{"compound": "C_1 on Pd(100)", "method": "DFT (PBEsol)", "remark": "the saddle lies beneath the surface", "closest Pd separation at the diffusion saddle point (lowest-barrier hop) [Å]": 1.85, "saddle-point height over the outermost atom of the clean surface, lowest-energy hopping path [Å]": -0.41, "atoms-in-molecules (AIM) charge at the saddle point of the minimum-barrier hop [e]": -0.25, "adatom spin moment magnitude (Hirshfeld) at the lowest-barrier hopping saddle point [Bohr magnetons]": 0.00}